Calculated properties

Task: estimate the r²SCAN with HSE06 band edges result for a Si-on-Ga substitution in trigonal Ag2GaAlO4 (silver gallium aluminum oxide) (#164).
Answer: trap level E_t − E_v (+/0) 2.37 eV and trap depth E_c − E_t (+/0) 0.06 eV

Q: What does r²SCAN give for a (10-1)-oriented surface of monoclinic La2ScCrS6 (lanthanum scandium chromium sulfide) (#14) (S termination above S and S)?
A: The filled surface-state level above E_v is 0.14 eV and the average surface stress (f_xx + f_yy)/2 (positive in tension) is 0.7 N/m.

Q: What does r²SCAN give for the (110) surface of beta-MoO3 (P21/c) (ending in 2 O over Mo2O3)?
A: The outward relaxation of surface O atoms relative to the slab center is 0.15 angstrom.

Task: estimate the r²SCAN result for the (111) surface of Ca5CuO6 (C2/m) (ending in Ca2O2 over CaCuO2, from the bulk band edges).
Answer: IP 3.38 eV